Simulation summary

With harmonic transition-state theory on RPBE//rev-vdW-DF2, we obtain for the reaction Al(CH3)2BrCl* → Al(CH3)2Br* + Cl* on Al-terminated Al3Ta(110) (remark: an earlier saddle may be higher) a log₁₀ of the forward rate constant k_f (s⁻¹) at 200 °C of 5.1, a log₁₀ of the forward rate constant k_f (s⁻¹) at 300 °C of 6.4, a log₁₀ of the forward rate constant k_f (s⁻¹) at 400 °C of 7.4 and a log10 of the backward rate constant in site⁻¹ s⁻¹ at 300 °C and unit coverages of 6.9.

With harmonic transition-state theory on RPBE//rev-vdW-DF2, we obtain for the reaction CH3OH* → CH2OH* + H* on Ni/Si-terminated NiSi(010) (axes b < a < c) a log₁₀ of the forward rate constant k_f (s⁻¹) at 200 °C of -2.1, a log₁₀ of the forward rate constant k_f (s⁻¹) at 300 °C of 0.3, a log₁₀ of the forward rate constant k_f (s⁻¹) at 400 °C of 2.1, a log10 of the backward rate constant in site⁻¹ s⁻¹ at 300 °C and unit coverages of -1.0 and a base-10 logarithm of the reactive sticking coefficient at 300 °C of -14.3.

With harmonic transition-state theory on optB88-vdW//rev-vdW-DF2, we obtain for the transfer of one O atom from adsorbed CH₃C(O)₂CHC(CH₃)O to the Cu(111) surface to leave adsorbed acetylacetonate (acac: acetylacetonate) (remark: the same calculation in rev-vdW-DF2 missed its lab check on barriers) a log₁₀ of the forward rate constant k_f (s⁻¹) at 200 °C of 11.1, a log₁₀ of the forward rate constant k_f (s⁻¹) at 300 °C of 11.5, a log₁₀ of the forward rate constant k_f (s⁻¹) at 400 °C of 11.8 and a log10 of the backward rate constant in site⁻¹ s⁻¹ at 300 °C and unit coverages of 6.7.

With harmonic transition-state theory on optB88-vdW//rev-vdW-DF2, we obtain for the elementary step *WBr₅ + *BH₂ → *WBr₄ + *BH₂Br on the W(110) surface (remark: the same calculation in rev-vdW-DF2 missed its lab check on barriers; only an estimate, as no saddle converged) a log₁₀(k_1/s⁻¹), forward step, per site with θ = 1 for each adsorbed reactant, T = 200 °C of 11.4, a log₁₀(k_1/s⁻¹), forward step, per site with θ = 1 for each adsorbed reactant, T = 300 °C of 11.8, a log₁₀(k_1/s⁻¹), forward step, per site with θ = 1 for each adsorbed reactant, T = 400 °C of 12.1 and a log10 of the backward rate constant in site⁻¹ s⁻¹ at 300 °C and unit coverages of 10.7.